Simulation summary

MoScC2, (11-20) slab, about 8 Å thick, orientation given in the ordered crystal's axes, with yttrium in place of the outermost scandium by DFT-HSE06 -> density of states N(E) averaged over approximately EF ± 0.2 eV 0.147 states/eV per atom, spin polarization P close to the Fermi level 86.41 %, largest single-site spin moment (m_max) 0.615 Bohr magnetons
Al3ZrHfSc [#44] by PET-OMAD-S (machine-learned potential) -> bulk modulus K 93 GPa
ordered Sn0.6Si0.4 [#8], neutral vacancy on the tin sublattice (VSn) (site 5 of 6), 30-site supercell by DFT-PBEsol -> density of states N(E) averaged over approximately EF ± 0.4 eV 0.259 states/eV per atom
In3Y10Te3 [#189], neutral vacancy on the indium sublattice (VIn), relative to the pure elements, supercell of 32 atoms by BEEF-vdW (remark: doubtful: it includes the strain energy of another functional's geometry) -> E_form 2.62 eV